Computed values

Task: estimate the hybrid DFT (HSE06) result for Mg2ZnN2 (C2/c).
Answer: formation energy -0.5 eV per atom

Q: What does DFT (r2SCAN) give for Ni₆GaP₂ (P-62m, hexagonal)?
A: The formation energy is -0.4 eV per atom.

Task: estimate the DFT (r2SCAN) result for ScRu₂Pd₂Al₃ (P-4m2, tetragonal).
Answer: formation energy -0.9 eV per atom

Task: estimate the r²SCAN+rVV10 result for Ti₂N₂BrCl (Pc, monoclinic).
Answer: formation energy -1.6 eV per atom

Q: What does r²SCAN+D4 give for Ge₂H₆BrCl (Cm, monoclinic)?
A: The formation energy is -0.2 eV per atom.

Task: estimate the DFT-PBE result for MgSn₂F₆ (Pnnm, orthorhombic).
Answer: formation energy -2.7 eV per atom

Task: estimate the r²SCAN+U result for BaCoSi2O6 (Cmme).
Answer: formation energy -2.8 eV per atom

Task: estimate the hybrid DFT (HSE06) result for Ba2PbTiO6 (Amm2).
Answer: formation energy -2.4 eV per atom

Task: estimate the DFT-PBE result for EuPtGa (Pnma, orthorhombic).
Answer: formation energy -0.9 eV per atom

Q: What does DFT (r2SCAN) give for La5Ni8Cu4 (I-4m2)?
A: The formation energy is -0.1 eV per atom.

Q: What does HSEsol give for Li₆TeS₂ (P-62m, hexagonal)?
A: The formation energy is -1.3 eV per atom.

Task: estimate the DFT (r2SCAN) result for NaTmF₄ (Pmn2₁, orthorhombic).
Answer: formation energy -4.0 eV per atom

Task: estimate the DFT-PBE result for natisite-type Li₂TiSiO₅.
Answer: formation energy -2.7 eV per atom

Task: estimate the r²SCAN+rVV10 result for V₂F₇ (Imma, orthorhombic).
Answer: formation energy -3.2 eV per atom

Q: What does r²SCANh give for LaTaN₃ (P2₁/c, monoclinic)?
A: The formation energy is -1.4 eV per atom.

Q: What does DFT-PBEsol give for KBaPtSb (Ama2, orthorhombic)?
A: The formation energy is -0.6 eV per atom.

Task: estimate the r²SCAN+rVV10 result for V2Mo2O11 (P-1).
Answer: formation energy -2.3 eV per atom

Task: estimate the DFT-PBE result for Ta3Rh5B2 (P4/mbm).
Answer: formation energy -0.4 eV per atom

Q: What does DFT (r2SCAN) give for U₃N₂S (P-3m1, trigonal)?
A: The formation energy is -1.5 eV per atom.

In experiments on Li2BeF4 (phenacite type, R-3), the formation enthalpy is -2273.6 kJ/mol (298.15 K, derived from calorimetric enthalpies of mixing).
Task: estimate the DFT-PBEsol result for Li2BeF4 (Fd-3m).
Answer: formation energy -3.1 eV per atom

Q: What does HSEsol give for NaAgAl₂S₄ (I-4, tetragonal)?
A: The formation energy is -1.1 eV per atom.

Q: What does DFT-PBE give for Tb₂Au₂Sn (P4/mbm, tetragonal)?
A: The formation energy is -0.9 eV per atom.

Q: What does r²SCAN+rVV10 give for CsSr₂Br₄Cl (I4/mcm, tetragonal)?
A: The formation energy is -2.4 eV per atom.

Task: estimate the DFT-PBE result for CeRh₂Hg (Fm-3m, cubic).
Answer: formation energy -0.5 eV per atom

Q: What does DFT (r2SCAN) give for Mn2ZnP2 (P-4m2)?
A: The formation energy is -0.4 eV per atom.

Q: What does r²SCAN+U give for CuMn(CO₃)₂ (P2₁/c, monoclinic)?
A: The formation energy is -1.6 eV per atom.

Task: estimate the DFT (r2SCAN) result for Ni₅SnGeSi₃ (Cmc2₁, orthorhombic).
Answer: formation energy -0.4 eV per atom

Task: estimate the r²SCAN+D4 result for C₃O₃N₃Cl₃ (Cm, monoclinic).
Answer: formation energy -0.3 eV per atom

Q: What does r²SCAN+D4 give for GeAsTe (R-3m, rhombohedral)?
A: The formation energy is 0.0 eV per atom.

Q: What does DFT (r2SCAN) give for KIrPtSb₂ (P4/nmm, tetragonal)?
A: The formation energy is -0.4 eV per atom.

Task: estimate the DFT (r2SCAN) result for NpCoGa₅ (P4/mmm, tetragonal).
Answer: formation energy -0.4 eV per atom

Q: What does DFT (r2SCAN) give for LaZnSn (P-6m2, hexagonal)?
A: The formation energy is -0.7 eV per atom.